DFT results

1. (OH + H)/AlN(10-10) at full coverage (one OH atop each surface Al, one H atop each surface N), band of the Al-O stretch of OH bonded to Al (2 modes per cell) at the reacting site after the step O-H* + HfCl4 → O-HfCl3* + HCl, 0.9 nm² surface cell: r2SCAN+rVV10 (remark: the product may have lower forms) avg. bond length (stretching bonds) 1.722 angstrom, Cartesian force constant of the bonded pair projected onto the bond axis 20.7 eV/Å²
2. non-crystalline SiO2 bearing 4.1 surface OH groups per nm², reaction O-H* + O-BF2* → (O)2BF* + HF (later ligand exchange; following O-H* + BF3 → O-BF2* + HF; the grafted B is bonded to one O and one OH of the surface), cell area 1.45 nm²: transition-state theory on RPBE//r2SCAN+rVV10 (remark: r2SCAN+rVV10 missed its lab check on barriers; one patch of a glass that a learned potential made) log₁₀ k at 100 °C (barrier crossing, k in s⁻¹) -2.4, log₁₀ k at 200 °C (barrier crossing, k in s⁻¹) 0.7, log₁₀ k at 300 °C (barrier crossing, k in s⁻¹) 2.7, log₁₀ k at 400 °C (barrier crossing, k in s⁻¹) 4.2
3. monoclinic HfO2 [#14], Ba incorporated on the Hf sublattice paired with W incorporated on the Hf sublattice (BaHf–WHf), charge -1, spin 1/2, about C1 symmetry, nucleus: O with 1 W at 2.11 Å and 3 Hf at 2.17 to 2.36 Å, 2.11 Å from the atom with the most spin: DD-PBE0 on HSE06 geometries isotropic hyperfine parameter a for ¹⁷O -0.68 MHz, A_dip(¹⁷O) (A∥ = A_iso + 2A_dip) -7.02 MHz, ¹⁷O NQCC -1.75 MHz, atomic spin population (Voronoi partitioning) 0.057 electrons
4. 4H-SiC [#186], Li incorporated on the C sublattice (LiC), 4H, C(k) site, q = +1, off-center Li (vacancy-interstitial-like), no phonon-carrier scattering, n_def = 1×10²⁰ cm⁻³, orientational average: r2SCAN + T-matrix and Boltzmann transport (remark: this method missed its lab check on dopants that give free carriers; the defect's scattering is probably a little low) lattice thermal conductivity (LTC) at T = 200 K 222 W/m-K, lattice thermal conductivity (LTC) at T = 400 K 107 W/m-K, lattice thermal conductivity (LTC) at T = 600 K 76.3 W/m-K